Compound, Space group, System, Functional, Result
CsAlS2, R-3m, -, RPA@r2SCAN, energy of formation -1.4 eV/atom
tetragonal N4NbZr4, No. 87, -, DFT-r2SCAN, volume 13 Å³/atom
cubic Mn4NbZr, No. 216, magnetic configuration: parallel, DFT-r2SCAN, density of states within about 0.2 eV of the Fermi level 0.561 states/eV per atom; spin polarisation near the Fermi level 41.63 %; largest spin moment on one atom 1.994 μB
rhombohedral ordered PbZnS0.5Se1.5, No. 160, same cell size and shape as Pb2Cd2SSe3, HISS+SOC, calculated band gap 1.3 eV